First-principles data

DFT-PBEsol predicts that RbMoSeO6 (space group P312) has an E_f of -1.46 eV per atom.

DFT-r2SCAN predicts that SrMgPt2Al (space group I-4m2) has an E_f of -0.96 eV per atom.

DFT-r2SCAN predicts that monoclinic Ga3AlInPAs4 (space group Cm) has an E_f of -0.48 eV per atom.

DFT-HSE06 predicts that orthorhombic Al7Ir (space group Pmmm) has an E_f of -0.29 eV per atom.

DFT-HSE06 gives trigonal GePb2 (space group P3m1) (remark: doubtful: it includes the strain energy of another functional's geometry) an E_f of 0.30 eV per atom.

DFT-HSE06 gives hexagonal GaY2Sc3N6 (space group P-6m2) (remark: doubtful: it includes the strain energy of another functional's geometry) an E_f of -1.51 eV per atom.

PET-OMat-S (machine-learned potential) predicts that rhombohedral In2Ga5P3Bi4 (space group R3m) has an E_f of -0.05 eV per atom.

DFT (LDA) predicts that trigonal Na3BrF2 (space group P-3m1) has an E_f of -2.51 eV per atom.

DFT-HSE06 predicts that Mg3Sc4Ta (space group P4/mmm) (remark: doubtful: it includes the strain energy of another functional's geometry) has an E_f of 0.01 eV per atom.

In the lab, SnZnP2 (I-42d) shows a formation enthalpy of -86.6 kJ/mol. DFT-HSE06 gives rhombohedral SnZnP2 (space group R3m) an E_f of -0.20 eV per atom.

r²SCAN+D3(BJ) predicts that InSiS3 (space group C2/m) has an E_f of -0.73 eV per atom.

DFT-HSE06 gives tetragonal AlRu3Mo4 (space group P4/mmm) an E_f of 0.01 eV per atom.

LAK gives monoclinic Be2Si2PSb3 (space group C2) (remark: doubtful: it includes the strain energy of another functional's geometry) an E_f of -0.01 eV per atom.

SevenNet-l3i5 (machine-learned potential) predicts that rhombohedral Al4Co2Rh (space group R-3m) has an E_f of -0.70 eV per atom.

MS1 predicts that rhombohedral SnIn2Sb (space group R3m) (remark: doubtful: it includes the strain energy of another functional's geometry) has an E_f of 0.05 eV per atom.

DFT-PBEsol gives Mg2NiCu (space group P4/mmm) an E_f of -0.08 eV per atom.